Task: estimate the TASK result for an O vacancy with added 2 H near the interface of HfO2/SiO2 on Si(001) (d = 0.1 Å from interface 1 (upper Si(001)/a-SiO2 interface) into amorphous SiO2) (remark: one site in one model; one charge is only metastable; the passivant doesn't stay bonded at the defect; the same calculation in HSE06 missed its lab check).
Answer: trap energy ET − EV for the +2/0 transition, referenced to the Si valence band -1.47 eV and trap energy ET − EV for the +1/0 transition, referenced to the Si valence band -3.12 eV

Q: What does r²SCAN+rVV10 on r²SCAN geometries give for cleavage on the (001) plane of Rh2Si (Pnma) (Co2Si-type structure, axes b < a < c, cut between atomic planes 0.80 Å apart, with Rh outermost on both sides) (remark: not checked against measurements; r2SCAN probably overstates the clean faces' magnetism)?
A: The relaxed work of separation W_sep in the 1×1 surface cell (both surfaces combined) is 5.23 J/m², the unrelaxed cleavage energy (total for both faces) is 5.49 J/m² and the critical stress σc for rigid cleavage, estimated at the r²SCAN peak-stress opening is 30.9 GPa.

Task: estimate the PBEsol ΔSCF on r²SCAN+rVV10 geometries result for a C atom (in C6H19HfN3; bonded to 3 H and N; C-N 1.47 Å; one of 2 alike) of reacted Hf(NMe2)4 (split into C6H19HfN3 (with H from the slab, on Hf and O) and C2H7N (with H from the slab, with no bond to the surface)) on hydroxylated monoclinic HfO2(-111) slab carrying 2.3 terminal OH groups, 2.3 bridging OH groups and 2.3 H2O molecules per square nanometer of surface (at a coverage of 0.76/nm²) (remark: its lab check passed, but had no case like this; other products may be lower).
Answer: C 1s binding energy (referenced to the vacuum level of the adsorbate-free surface, calibrated to one measured line) 291.19 eV

Q: What does r²SCAN+rVV10//rev-vdW-DF2 give for the elementary step HCl(ads) + O(ads) → OH(ads) + Cl(ads) on Ni(111) (remark: not checked against measurements)?
A: The ΔE of reaction with adsorbates at infinite separation is -1.93 eV.

Q: What does DD-RSH-CAM give for substitutional Na on the Ti site in tausonite (SrTiO3)?
A: The (+/3-) CTL above the VBM is 1.45 eV and the (+/3-) CTL below the CBM is 2.81 eV.

Q: What does harmonic transition-state theory on rev-vdW-DF2 give for the reaction HfH(cyclo[CCHCHCHCH])* → Hf(cyclo[CCHCHCHCH])* + H* on Hf/N-terminated HfN(100) (remark: this method missed its lab check on barriers)?
A: The log10(k1/s⁻¹), forward step, T = 200 °C is -0.5, the log10(k1/s⁻¹), forward step, T = 300 °C is 2.0, the log10(k1/s⁻¹), forward step, T = 400 °C is 3.7 and the log10 of the reverse rate constant in s⁻¹ at 300 °C, per site at unit coverages is 10.0.

Q: What does PBEsol on HSE06 geometries give for C on O's site next to C on O's site in monoclinic ZrO2 (P21/c) (charge +1, spin 1/2, on the O site with 3 Zr at a mean 2.09 Å and the O site with 3 Zr at a mean 2.09 Å, about C1 symmetry, nucleus: Zr with 6 O at 2.06 to 2.22 Å and 1 C at 2.38 Å, 2.38 Å from the atom with the most spin) (remark: not checked against measurements)?
A: The CQ(⁹¹Zr) is -46.6 MHz.

Q: What does HSE06 on r²SCAN geometries give for anatase TiO2 (I41/amd) with a 6.25% Hf fraction on the Ti sublattice (1.8×10²¹ cm⁻³) (periodically doped with neutral impurities, r2SCAN cell parameters from before doping, excluding SOC) (remark: not checked against measurements)?
A: The free carriers per dopant in the host bands is 0.00, the calculated EC − EV of the undoped host is 3.605 eV and the calculated lowest unoccupied minus highest occupied band energy in the doped supercell over the k-point set is 3.649 eV.

Q: What does r²SCAN+rVV10 give for the reaction Sc(NH2)2* + F* + NH3(g) → Sc(NH2)3* + HF(g) at a top Sc atom (originally bonded to 5 F) on ScF3(100) at its fivefold site (1.62 nm² cell) (remark: not checked against measurements; a state may be metastable; includes a rearrangement of the surface)?
A: The ΔE_rxn for the ligand-uptake step is 1.49 eV.

Q: What does ωB97M-V//ωB97X-D3(BJ) give for the reaction of Zn(C2H5)2 with H2O2 to form Zn(C2H5)(OOH) and C2H6 in the gas phase?
A: The ΔHr(T = 298 K) is -79.5 kJ mol⁻¹, the Gibbs free energy of reaction at 100 °C and 1 bar is -78.6 kJ mol⁻¹, the Gibbs free energy of reaction at 200 °C and 1 bar is -78.3 kJ mol⁻¹, the Gibbs free energy of reaction at 300 °C and 1 bar is -78.0 kJ mol⁻¹ and the Gibbs free energy of reaction at 400 °C and 1 bar is -77.6 kJ mol⁻¹.

Q: What does DFT (r2SCAN) give for H hopping between interstitial positions in hexagonal B2 Hf1 (P6/mmm) (highest TS for 2D diffusion in the (001) plane, H coordination: 2 B)?
A: The Bader charge on H is -0.69 e and the V_Bader(H) is 3.6 Å^3.

Q: What does DFT (r2SCAN) give for the C–Y complex (C_O–Y_Zr) in Hf1 O4 Zr1 (Pc) (atomically ordered alloy, global-minimum geometry for each charge state q) (remark: not checked against measurements)?
A: The relaxation volume for q = -1, EF at the VBM is 10.1 Å^3, the ΔV_rel (q = -1, EF = EC) is 8.0 Å^3, the slope of defect formation energy vs. (001) biaxial tensile strain, charge state -1, Fermi level at VBM is -79 meV/% and the linear coefficient of E_f(ε) for uniaxial stress in the [100] direction, ε > 0 in tension, charge state -1, εF at the VBM is -55 meV/%.

Task: estimate the LAK on r²SCAN geometries result for tetragonal SnO2 (P42/mnm) with 3.12% of the O atoms replaced by I (1.7×10²¹ cm⁻³) (neutral dopant superlattice, lattice fixed at the undoped r2SCAN value, Cs site, without SOC) (remark: not checked against measurements; the host is distorted throughout the cell; another form is close in energy, and other methods may prefer it).
Answer: VBM shift upon doping, with host-core alignment -0.224 eV, spectral weight retained by the valence band edge 65 %, percentage contribution of iodine to the valence band maximum (VBM) 4.7 %, CBM shift upon doping, with host-core alignment 0.038 eV, Bloch character retained by the conduction band edge 93 % and atom-projected weight of I at the conduction band edge EC 2.9 %

Q: What does harmonic transition-state theory on optB88-vdW//rev-vdW-DF2 give for the reaction Ru(Me-amd)2(CO)2* → Ru(CH3NC(CH3)NCH2)(Me-amd)(CO)2* + H* on Ru(0001) precovered with 5.7 CO per nm² (1.59 nm² cell, Me-amd: N,N'-dimethylacetamidinate) (remark: the same calculation in rev-vdW-DF2 missed its lab check on clean surfaces' barriers; may be too fast, as any rise to the separated fragments isn't counted)?
A: The log10(k1/s⁻¹), forward step, T = 200 °C is 7.3, the log10(k1/s⁻¹), forward step, T = 300 °C is 8.3, the log10(k1/s⁻¹), forward step, T = 400 °C is 9.0 and the log10(sr) at 300 °C, with sr the reactive sticking coefficient without blocking by the layer is 0.0.

Q: What does r²SCAN+rVV10 give for the etch step O3(g) → O (on 1 Se) + O2 (near the surface, with no covalent bond to it) (O3 breaking its O-O bond) on single-layer WSe2 (1.51 nm^2 surface supercell) (remark: not checked against measurements; its electronic state is in doubt)?
A: The energy change from the separated reactants to the product is -1.48 eV.

Task: estimate the rev-vdW-DF2 result for SiH3SiH2SiH2 adsorbed on a silicon-terminated C54 TiSi2(111) surface already carrying 3.7 N(CH3)2 per square nanometer (cell cross-section 1.36 nm^2) (remark: the layer rearranges into a higher form than its reference, and a lower one may exist; an adsorbed state may be short-lived).
Answer: shortest Si–Ti bond length between adsorbate and surface 2.69 Å, minimum Si-Si bond length between adsorbate and surface 2.75 Å, longest intra-adsorbate Si-H bond length 1.52 Å and longest silicon-silicon bond length in the adsorbate 2.38 Å

Task: estimate the DD-PBE0 on HSE06 geometries result for substitutional Cd on the Si site in alpha-quartz SiO2 (charge -1, spin 1/2, about C1 symmetry, nucleus: O with 1 Si at 1.66 Å and 1 Cd at 2.40 Å, with the most spin).
Answer: ¹⁷O isotropic hyperfine coupling constant -54.2 MHz, ¹⁷O anisotropic hfi parameter (A∥ − a)/2 -137 MHz, ¹⁷O CQ -15.8 MHz and net spin within the atom's Voronoi cell 0.943 electrons

Q: What does DFT (r2SCAN) give for an O atom (bonded to 2 Ga and 1 Zn; 3.35 Å from the defect) at an O vacancy (charge +2; the missing O was bonded to 2 Ga and 1 Zn; nearest metals Zn at 2.2 Å, Ga at 2.4 Å, Ga at 2.9 Å, Zn at 3.3 Å and Ga at 3.3 Å) in a-Ga-Zn-O (cation ratio Ga:Zn = 5:1) (remark: not checked against measurements; a learned potential made the glass; includes a lasting rearrangement of the glass; without the cell's charged background, about 0.2 eV higher per unit of positive charge; with the core hole its sign may differ)?
A: The ΔEB(O 1s, initial state) with respect to the pristine-film O average is -0.01 eV and the initial-state O 1s core-level binding energy shift relative to the same atom in the defect-free structure is 0.41 eV.

Q: What does r²SCAN+rVV10 give for Tb-substituted polar orthorhombic Hf0.5Zr0.5O2 with Tb on 12.5% of cation sites and 3.12% of the O sites vacant to compensate it (zero stress, single Hf14Zr14Tb4O62 SQS, homogeneous polarization switching via Pbcm, O ions crossing the cation planes)?
A: The mean anion displacement relative to the cations is 0.771 Å and the path-averaged dynamical charge of the anion is -2.01 e.

Task: estimate the r²SCAN-D4/SMD//B3LYP-D4 with no outer waters result for the aqueous conversion of [VO(C3H3O4)(C3H4O4)(OH)]⁺ (distorted octahedral, singlet, ligand bound by 4 carboxyl O, protonated at carboxyl O ×3) to [VO(C3H3O4)(C3H4O4)(OH)(H2O)2]⁺ (octahedral, singlet, ligand bound by 2 carboxyl O, protonated at carboxyl O ×3) (balanced by liquid water; ligand, in any protonation state: malonate) (remark: not checked against measurements).
Answer: standard Gibbs energy change at 25 °C 7.5 kJ mol⁻¹

Q: What does DFT (PBEsol) give for vacancy-assisted diffusion of substitutional S on O sites in α-quartz GeO2 (P3121) (path: the lowest for long-range travel along one line, charge +2) (remark: a rival form or path lies close; depends on the cell's size; not checked against measurements)?
A: The ΔP_min, lowest principal value of the transition-state elastic dipole tensor less the orientational average of the ground-state one (P > 0 for expansion) is -16.7 eV, the middle eigenvalue of ΔP = P_saddle − ⟨P_ground state⟩, with ⟨ ⟩ the average over orientations (positive for lattice expansion) is 0.8 eV and the highest principal value of the activation elastic dipole tensor (saddle point minus orientation-averaged ground state, positive for expansion) is 5.5 eV.

Task: estimate the HSE06 on r²SCAN geometries result for a Zn atom (bonded to 5 O at 2.01 to 2.31 Å) in a-In-Zn-O (cation ratio In:Zn = 1:3) (pristine structure from quench run 7) (remark: such values missed their lab check; a learned potential made the glass).
Answer: nuclear quadrupole coupling constant C_Q of ⁶⁷Zn 11.6 MHz

Q: What does harmonic transition-state theory on optB88-vdW//rev-vdW-DF2 give for the formation of Al(CH3)2* and H* from AlH(CH3)2* on the Al/Ni-terminated NiAl(110) slab at an initial coverage of 22.4 Ni* per nm² (cell cross-section 0.94 nm^2) (remark: the same calculation in rev-vdW-DF2 missed its lab check on clean surfaces' barriers)?
A: The log10 of the reactive sticking coefficient at 300 °C is 0.0.

Task: estimate the DFT (PBEsol) result for orthorhombic C1 Mo2 (Pbcn) (ζ-Fe2N type, a < c < b, shear system (010)[001] with the other five stress components relaxed).
Answer: shear component of the Cauchy stress at an imposed shear strain of 1.4% 2.18 GPa, shear component of the Cauchy stress at an imposed shear strain of 3.5% 5.42 GPa, shear component of the Cauchy stress at an imposed shear strain of 7% 10.5 GPa, shear component of the Cauchy stress at an imposed shear strain of 10.5% 14.7 GPa, shear component of the Cauchy stress at an imposed shear strain of 14% 17.6 GPa and shear component of the Cauchy stress at an imposed shear strain of 17.5% 19.6 GPa